Simulation summary

According to optB86b-vdW on r²SCAN geometries, Cu impurity in NiSi2 (nickel disilicide) (space group #225) (chemical potentials bounded by the elemental phases or spontaneous vacancy formation, competing compounds not considered) (remark: the same calculation in r2SCAN missed its lab check; this route is in doubt) has an activation energy for Ni-vacancy-mediated diffusion at equilibrium under Ni-rich conditions, referenced to the most stable site of 7.71 eV and an activation energy for Ni-vacancy-mediated diffusion at equilibrium under Si-rich conditions, referenced to the most stable site of 5.25 eV.

According to r2SCAN, Mn impurity in Ni2Al3 (space group #164) (chemical potentials bounded by the elemental phases or spontaneous vacancy formation, competing compounds not considered) (remark: this method missed its lab check; this route is in doubt) has an activation energy for Ni-vacancy-mediated diffusion at equilibrium under Ni-rich conditions, referenced to the most stable site of 6.35 eV, an activation energy for Al-vacancy-mediated diffusion at equilibrium under Ni-rich conditions, referenced to the most stable site of 2.88 eV, an activation energy for Ni-vacancy-mediated diffusion at equilibrium under Al-rich conditions, referenced to the most stable site of 3.01 eV and an activation energy for Al-vacancy-mediated diffusion at equilibrium under Al-rich conditions, referenced to the most stable site of 4.86 eV.

According to PBEsol on r²SCAN geometries, Pd impurity in Ni2Si (dinickel silicide) (space group #62) (chemical potentials bounded by the elemental phases or spontaneous vacancy formation, competing compounds not considered) (remark: the same calculation in r2SCAN missed its lab check) has an activation energy for Ni-vacancy-mediated diffusion at equilibrium under Ni-rich conditions, referenced to the most stable site of 2.54 eV and an activation energy for Ni-vacancy-mediated diffusion at equilibrium under Si-rich conditions, referenced to the most stable site of 1.58 eV.

At the PBEsol on r²SCAN geometries level, Cr impurity in Ni3Si (trinickel silicide) (space group #221) (chemical potentials bounded by the elemental phases or spontaneous vacancy formation, competing compounds not considered) (remark: the same calculation in r2SCAN missed its lab check; this route is in doubt) shows an activation energy for Ni-vacancy-mediated diffusion at equilibrium under Ni-rich conditions, referenced to the most stable site of 3.46 eV and an activation energy for Ni-vacancy-mediated diffusion at equilibrium under Si-rich conditions, referenced to the most stable site of 2.03 eV.